formula; system; method; remark; result
Mg substituting for Al at the Σ5 (310)[001] symmetric tilt grain boundary in CsCl-type IrAl; one solute atom per 0.85 nm²; PBEsol; not checked against measurements; solute-induced change in the work of separation per solute atom in the Rice-Wang model, lowest-energy site on either fracture surface (negative = embrittling) -0.03 eV
phosphorus on Ir sites in the IrAl(110) / Ta-terminated WC-type TaN(0001) coincidence interface; one solute atom per 1.14 nm², matched at 9:16 surface cells, rotated by 5.9°, TaN strained by -0.4% and -4.2%; r2SCAN; "this method missed its lab check; an idealized interface, with no sites tried inside the TaN; the host has moments that may be an artifact; the conductor would break within itself first"; "Rice-Wang ΔW_sep per solute, solute retained on the cleaved IrAl surface (< 0 embrittling) -0.48 eV; change in ideal work of separation per unit area on solute segregation, solute remaining on the IrAl surface -0.07 J/m2"